DFT results

amorphous HfO2 with 6.7 OH per 100 Å² of surface, reaction O-H* + MoCl5 → O-MoCl4* + HCl at a full inhibitor layer of butylphosphonic acid (bound by BuPO3H2 + OH* → PC4H10O3* + H2O; 3.3 per nm²), less one molecule per cell,, 1.19 nm² cell, gas at 10 Pa by transition-state theory on r2SCAN+rVV10 (remark: not checked against measurements; from a constrained structure, not a true saddle; one patch of a glass that a learned potential made; with estimated vibrations) -> kB T² d ln k/dT for the reaction from the adsorbed state at 400 °C 0.57 eV, log10(ν / s⁻¹) of the reaction out of the adsorbed state at 400 °C 13.2, log10 of the rate constant from the adsorbed state in s⁻¹ at 400 °C 8.9, log10 of the reactive sticking probability at 400 °C -0.2
amorphous indium gallium zinc oxide with an atomic ratio of In:Ga:Zn = 5:1:3, O atom (bonded to 4 In; 3.64 Å from the defect) at interstitial H (charge -1; as a hydroxyl; nearest metals Ga at 2.4 Å, Ga at 2.5 Å, In at 2.6 Å, Zn at 3.0 Å and In at 3.1 Å) by DFT-r2SCAN (remark: such values missed their lab check; a learned potential made the glass; it may ionize in a larger cell; metals trap two of the electrons, and in HSE06 such forms are almost never as stable as charge +1; includes a lasting rearrangement of the glass) -> oxygen-17 quadrupolar coupling C_Q -2.46 MHz, electric field gradient asymmetry parameter 0.88
theta-tantalum mononitride [#187], Li_Ta by RPBE (remark: not checked against measurements) -> minimum principal component of the elastic dipole tensor (positive = expansive) -14.1 eV, P2, elastic dipole tensor eigenvalue with P1 ≤ P2 ≤ P3 (positive for expansion) -0.4 eV, largest principal value of the elastic dipole tensor (positive for lattice expansion) -0.4 eV
Si(110), with one H on each top Si atom, reaction Si-H* + PH3 → Si-PH2* + H2, 1.25 nm² cell by optB88-vdW//r2SCAN+rVV10 (remark: r2SCAN+rVV10 missed its lab check on barriers) -> transition-state energy relative to the adsorbed state 2.21 eV, transition-state energy referenced to the reactants at infinite separation 2.00 eV
bare W(110) surface, Cl atom (in Cl3W; bonded to W, and to W of the surface) of reacted WCl5 (split into Cl3W (on W) and 2 × Cl (on W)), coverage 0.88 per nm² by r2SCAN on r2SCAN+rVV10 geometries (remark: other products may be lower) -> ground-state Bader charge of Cl -0.56 e, Bader atomic charge q(Cl) in the core-hole final state, hole charge counted -0.05 e, gain in QTAIM electron population of the adsorbate due to the core hole (exaggerates the charge transfer) 0.73
InGaZnO4 (amorphous), O atom (bonded to 2 In, 1 Ga and 1 Zn; 2.88 Å from the defect) at interstitial H (charge -1; as H on metal; nearest metals Ga at 1.5 Å, Zn at 2.3 Å, Ga at 2.5 Å, Ga at 2.9 Å and Zn at 3.0 Å) by DFT-r2SCAN (remark: such values missed their lab check; a learned potential made the glass; the structure isn't a minimum in HSE06; usually not the lowest form at this charge) -> oxygen-17 quadrupolar coupling C_Q 2.92 MHz, electric field gradient asymmetry parameter 0.50
gas-phase reaction SiH2I2 + HI → SiHI3 + H2 by transition-state theory with Eckart tunneling on ωB97M-V//ωB97X-D3(BJ) (remark: this method missed its lab check on rates) -> log10 k_HPL at 100 °C (k in cm³/molecule/s) -36.1, log10 k_HPL at 200 °C (k in cm³/molecule/s) -31.2, log10 k_HPL at 300 °C (k in cm³/molecule/s) -28.0, log10 k_HPL at 400 °C (k in cm³/molecule/s) -25.7
the reaction CH2CH* → CH2C* + H* on Si-terminated C54-TiSi2(111) by harmonic transition-state theory on optB88-vdW//rev-vdW-DF2 (remark: the same calculation in rev-vdW-DF2 missed its lab check on barriers) -> lg(k_fwd/s⁻¹) at 200 °C 1.8, lg(k_fwd/s⁻¹) at 300 °C 3.8, lg(k_fwd/s⁻¹) at 400 °C 5.2, log10 of the reverse rate constant in s⁻¹ at 300 °C, per site at unit coverages 5.5
pristine Ru(0001), reaction [C2H3O2]* + Ru(dmbd)(CO)3 → [C2H3O2]Ru(dmbd)(CO)2* + CO (Ru(dmbd)(CO)3 = tricarbonyl(2,3-dimethylbutadiene)ruthenium) at a full inhibitor layer of acetic acid (bound by AcOH → C2H3O2* + ½ H2; 7.6 per nm²), 1.57 nm² cell by rev-vdW-DF2//r2SCAN+rVV10 (remark: not checked against measurements; an unconfirmed saddle) -> transition-state energy referenced to the reactants at infinite separation 2.04 eV, transition-state energy relative to the adsorbed state 2.40 eV
molybdenum monocarbide [#187], H bound to the Mo vacancy, H next to 1 C, including the vacancy's formation, H taken from H2 gas, removed Mo referred to the pure element by DFT-r2SCAN (remark: not checked against measurements) -> dissolution energy neglecting zero-point vibrations 5.57 eV, ZPE-corrected solution energy 5.69 eV
aqueous conversion of [Co(C3H6NO2)(H2O)4]⁺ (octahedral, quartet, ligand bound by 1 amine N and 1 carboxyl O) to [Co(C3H7NO2)(OH)(H2O)4]⁺ (octahedral, quartet, ligand bound by 1 carboxyl O, protonated at amine N), balanced by liquid water; ligand, in any protonation state: β-alaninate by LC-ωPBE-D3(BJ)/SMD//B3LYP-D4 with no outer waters (remark: not checked against measurements) -> standard Gibbs free energy change at 25 °C 37.0 kJ mol⁻¹
aqueous cleavage of the Ti-N bond of Ti(OOH)(OH)2-NHTi(OH)3 (a cluster model of titanium nitride in peroxide) by F⁻, 3 further explicit waters, etchant at 1 mol/L, a path on which the metal first binds the new group by r2SCAN-D4/SMD//B3LYP-D4 (remark: this method missed its lab check; the metal has fewer neighbors than in many solids, so may react far more easily than its film; the metal may hold too few waters; ωB97M-V's barriers on metals are below measured ones; forms with a further bridge, which can be much lower, were left out) -> overall free-energy barrier ΔG‡ (25 °C, largest climb from the reactants or any earlier minimum) 27.8 kJ mol⁻¹, log10 of the per-bond transition state theory rate in s⁻¹ at 25 °C in 1 M etchant 7.9
gaseous CrCl4 by ωB97M-V//PBE0-D3(BJ) -> electronic ground-state spin multiplicity 3
antiparallel BL HfSe2 in the AbC AcB → AbC BaC sliding transition, under a vertical pressure of 8 GPa, sites lettered from the bottom, anions in capitals by HSE06-D3(BJ) on r2SCAN+rVV10 geometries (remark: not checked against measurements) -> change in the electrostatic potential offset (upper vacuum plateau minus lower) -137.5 mV, half the magnitude of the change in 2D out-of-plane polarization on switching 0.609 pC/m
pristine Co(0001), reaction Ru(tmm)(CO)3 → C7H5O3Ru* + H* (by C-H scission; Ru(tmm)(CO)3 = tricarbonyl(trimethylenemethane)ruthenium), 0.84 nm² cell by optB88-vdW//r2SCAN+rVV10 (remark: r2SCAN+rVV10 missed its lab check on barriers; the adsorbed molecule has a nearly broken bond) -> transition-state energy relative to the adsorbed state 0.58 eV
diamond (space group Fd-3m) doped with 1.56 at.% substitutional boron on carbon sites (2.8×10²¹ atoms/cm³), periodic array of neutral dopants, at the undoped r2SCAN lattice, no spin-orbit coupling by DFT-r2SCAN (remark: the same calculation in HSE06 missed its lab check) -> calculated doping-induced band gap change between the host-like band edges -0.122 eV